Computed values

| crystal | symmetry | system | theory | remark | E_rel (reference: Cm ordering, 58% unlike pairs) [meV/atom] |
|---|---|---|---|---|---|
| Sn4Se5S3 | Cm | Cm order with 50% unlike pairs | vdW-DF-C09 | doubtful: it includes the strain energy of another functional's geometry | -0.796 |
| InGaSb2 | Cm | - | LDA | - | 10.59 |